DFT results

cubic TiNbRu₂ (space group Fm3̄m) | DFT (LDA) | density of states N(E) averaged over approximately E_F ± 0.2 eV: 1.083 states/eV per atom | mean Fermi velocity ⟨v_F⟩: 3.025 10⁵ m/s
hexagonal MoN (space group P6₃/mmc), neutral N vacancy (VN), Mo-rich case, periodic cell with 32 atoms | DFT-PBEsol | formation enthalpy: 0.5 eV
tetragonal ordered Hf₀.₅Zr₀.₅GeO₄ (space group I4̄) | DFT-PBE | theoretical energy gap: 4.1 eV
trigonal Ga₅AlN₆ (space group P31m), (101̄0) surface plane, film 14.3 angstroms in thickness | vdW-DF-C09 | electron affinity: 3.8 eV
Nb3Au (space group Pm-3n) | PET-MAD-S 1.6 (machine-learned potential) | formation energy from the elements: -0.1 eV per atom
orthorhombic CuAlSe₂ (space group Amm2) | rev-vdW-DF2 | density of states N(E) averaged over approximately E_F ± 0.2 eV: 0.200 states/eV per atom | mean Fermi velocity ⟨v_F⟩: 8.461 10⁵ m/s
trigonal Co₂Cu (space group P3̄m1) | DFT-PBEsol | transverse acoustic velocity v_T in polycrystalline form: 3.170 km/s | Debye temperature from elastic constants: 478.4 K
orthorhombic FeCoPt₂ (space group Pmmm), (110) surface plane, film 8.8 angstroms in thickness | EAM (force field) | surface energy: 2.5 J m⁻²
orthorhombic PtPdSi₂ (space group Pmn2₁) | DFT-PBE | formation energy from the elements: -0.6 eV per atom
trigonal ordered InSe₀.₅S₀.₅ (space group P3m1), sheet, 1L nanosheet | HSE06@PBE (remark: doubtful) | electron affinity: 4.3 eV
trigonal ordered Sn₀.₂Si₀.₈C (space group P3m1), Ga at the Sn position (GaSn), 1-in-4 replacement | DFT-PBE | lattice parameter a: 3.174 Å | lattice parameter c: 13.15 Å | ⟨d_NN⟩ (dopant site, 4-fold coordination): 2.026 Å | per-atom volume change ΔV/V_0: -1.535 %
Ge2NBr (space group Pmn21), sheet, 2 layers | DFT (r2SCAN) | ionization energy: 5.7 eV
tetragonal γ-LiAlO₂, (001) surface plane, film 4.7 angstroms in thickness | PBE0@PBE | theoretical lowest direct band-gap energy E_dir: 5.873 eV
rhombohedral SrPbCl₄ (space group R3̄m), (112̄0) surface plane, film 5.0 angstroms in thickness | PET-OMAD-S (machine-learned potential) | surface energy: 0.2 J m⁻²
Y2ScAlO6 (space group R3), neutral Y vacancy (site 2 of 2), 40-atom cell, from the pure elements | r²SCAN+rVV10 | formation enthalpy: 13.6 eV
InGa2PAs2 (space group I-4m2) | PET-OMat-S (machine-learned potential) | volume per atom: 25 A^3/atom
TiAu, (110) film, about 7 Å thick, with Pd for the outermost Au | DFT-PBEsol | work function: 4.1 eV
MgIn2HfO6 (space group P-3m1), (11-20) surface, 3.5 Å film | PET-OMAD-S (machine-learned potential) | surface energy: 0.6 J m⁻²
hexagonal InAlO₃ (space group P6₃/mmc), (101̄0) surface plane, film 8.5 angstroms in thickness | PBE0@PBE | theoretical energy gap: 3.7 eV
FeS, sheet | DFT-PBE (remark: doubtful) | work function: 4.8 eV
cubic Ta (space group Im3̄m), (110) surface plane, film 7.0 angstroms in thickness | DFT-PBE | work function: 4.3 eV; vs measured: work function 4.8 eV (single crystal, (110) face, linear temperature fit extrapolated to 0 K, thermionic emission)
cubic CdSe (space group F4̄3m), In at the Cd position (InCd), 1-in-16 replacement | DFT (r2SCAN) (remark: doubtful: it includes the strain energy of another functional's geometry) | substitution energy E_sub: 0.8 eV
trigonal SnSi₂CGe₂ (space group P3m1), neutral Si antisite on the Ge site (SiGe) (next to 4 Si), 24-atom simulation cell | DFT-PBEsol | average outward displacement of the defect's nearest neighbors: -0.031 Å | maximum host-atom displacement: 0.043 Å
ordered Cd₀.₅Zn₀.₅Te, (110) film, ~9 Å thick, outermost Te replaced by Se | HSE06@PBE | theoretical energy gap: 2.0 eV